crystal & functional & remark & d_min(Sb–Pt) in charge state -1 [Å] & QB(Sb) at q = -1 [e] \\
\hline
Sb_S in free-standing monolayer 1T-PtS2 & HSE06 & such sites, shapes and spins missed their lab check & 2.62 & 0.76 \\